Simulation summary

Cs2GeSe3 in C2/m | PBE | V/N: 40.6 Å^3/atom